DFT results

We ran DFT-r2SCAN on Ca2Au7Sn in P-4m2 and found that its ħω_p is 4.37 eV, its v_F,rms is 6.77 ×10⁵ m/s, its λ × ρ_0 is 19.5 ×10⁻¹⁶ Ω m², its smallest principal plasma frequency is 4.18 eV, its ω_p,max is 4.46 eV and its product of bulk resistivity and mean free path (ρ_0λ) along the optimal axis is 19.4 ×10⁻¹⁶ Ω m².
We ran DFT-r2SCAN on GaPdSc₂ in Pmma, #51 and found that its ħω_p is 3.96 eV, its v_F,rms is 4.77 ×10⁵ m/s, its λ × ρ_0 is 15.8 ×10⁻¹⁶ Ω m², its smallest principal plasma frequency is 2.32 eV, its ω_p,max is 4.79 eV and its product of bulk resistivity and mean free path (ρ_0λ) along the optimal axis is 11.6 ×10⁻¹⁶ Ω m².
When InLaBa in P4/nmm, #129 is calculated with DFT-r2SCAN, the ħω_p is 2.78 eV, the v_F,rms is 3.87 ×10⁵ m/s, the λ × ρ_0 is 26.5 ×10⁻¹⁶ Ω m², the smallest principal plasma frequency is 0.67 eV, the ω_p,max is 3.38 eV and the product of bulk resistivity and mean free path (ρ_0λ) along the optimal axis is 18.1 ×10⁻¹⁶ Ω m².
When PtFe₇ in Im3̄m, #229 is calculated with DFT-r2SCAN, the ħω_p is 5.67 eV, the v_F,rms is 6.96 ×10⁵ m/s, the λ × ρ_0 is 13.2 ×10⁻¹⁶ Ω m² and the transport spin polarisation is 72 %.